Crystal, Functional, Remark, Harmonic cV at 500 K [J/(g K)], Harmonic cV at 600 K [J/(g K)]
amorphous Al53La38Zr9 oxide, r2SCAN+rVV10, a learned potential made the glass, 0.557, 0.578